Calculated properties

- beta-Si₃N₄, Ir in an interstitial position, charge -2, spin 1/2, about C3h symmetry, nucleus: N with 3 Si at 1.73 to 1.79 Å, 2.57 Å from the atom with the most spin, mean of 3 alike: PBEsol on HSE06 geometries (remark: this charge is never the stable one) ¹⁴N isotropic hyperfine coupling constant 9.80 MHz, ¹⁴N anisotropic hyperfine constant b (A∥ = a + 2b) 3.74 MHz, CQ(¹⁴N) -1.20 MHz, Voronoi spin population of the atom 0.071 electrons
- wurtzite AlN (P63mc), Zn on Al's site next to Zn on Al's site, charge -1, spin 1/2, about Cs symmetry, nucleus: N with 2 Al at 1.86 Å and 2 Zn at 2.03 to 2.10 Å, with the most spin: PBEsol on HSE06 geometries ¹⁴N isotropic hyperfine coupling constant 10.2 MHz, ¹⁴N anisotropic hyperfine constant b (A∥ = a + 2b) 19.2 MHz, CQ(¹⁴N) 3.84 MHz, Voronoi spin population of the atom 0.405 electrons
- zincblende BN, C–H defect pair (C_B–Hᵢ), charge -1, spin 1/2, about Cs symmetry, nucleus: N with 3 B at 1.48 to 1.49 Å, 1.96 Å from the atom with the most spin: r2SCAN on HSE06 geometries (remark: this charge is never the stable one; in a test radical the isotropic part was over 25% off the all-electron value) ¹⁴N isotropic hyperfine coupling constant 81.7 MHz, ¹⁴N anisotropic hyperfine constant b (A∥ = a + 2b) 14.1 MHz
- corundum (Al₂O₃), Ga–N defect pair (Ga_Al–N_O), charge 0, spin 1/2, about C1 symmetry, nucleus: N with 1 Ga at 1.89 Å and 3 Al at 1.89 to 2.03 Å, part of the defect and with the most spin: PBEsol on HSE06 geometries ¹⁴N isotropic hyperfine coupling constant 17.0 MHz, ¹⁴N anisotropic hyperfine constant b (A∥ = a + 2b) 34.5 MHz, CQ(¹⁴N) 5.22 MHz, Voronoi spin population of the atom 0.731 electrons
- wurtzite GaN, B–P defect pair (B_Ga–P_N), charge +1, spin 1/2, about Cs symmetry, nucleus: N with 1 B at 1.57 Å and 3 Ga at 2.02 to 2.05 Å, 2.83 Å from the atom with the most spin, mean of 2 alike: HSE (remark: this charge is never the stable one) ¹⁴N isotropic hyperfine coupling constant 10.7 MHz, ¹⁴N anisotropic hyperfine constant b (A∥ = a + 2b) 5.04 MHz, CQ(¹⁴N) -0.96 MHz, electric field gradient asymmetry parameter 0.45, Voronoi spin population of the atom 0.096 electrons, l = 0 projected spin population in the atom's PAW sphere 0.005 electrons
- Si2N2O (Cmc21), Bi on Si's site, charge -2, spin 1/2, about C1 symmetry, nucleus: N with 2 Si at 1.67 to 1.68 Å and 1 Bi at 2.24 Å, 2.24 Å from the atom with the most spin: r2SCAN on HSE06 geometries (remark: this charge is never the stable one; in a test radical the isotropic part was over 25% off the all-electron value) ¹⁴N isotropic hyperfine coupling constant 11.7 MHz, ¹⁴N anisotropic hyperfine constant b (A∥ = a + 2b) 1.88 MHz
- B1 MgO, Ga–N defect pair (Ga_Mg–N_O), charge +1, spin 1/2, about C2v symmetry, nucleus: N with 1 Ga at 1.99 Å and 5 Mg at 2.17 to 2.22 Å, part of the defect and with the most spin: r2SCAN on HSE06 geometries (remark: in a test radical the isotropic part was over 25% off the all-electron value) ¹⁴N isotropic hyperfine coupling constant 37.5 MHz, ¹⁴N anisotropic hyperfine constant b (A∥ = a + 2b) 35.5 MHz